Simulation summary

Q: What does r2SCAN meta-GGA give for the (110) surface of WFePt2 [P4/mmm] (3.8 Å film)?
A: The electron work function is 4.8 eV.

Q: What does r2SCAN+D3(BJ)-ATM give for BaZn₂Bi₂(1 0 0) [I4/mmm] (10.0 Å thick)?
A: The surface energy is 0.5 J m-2.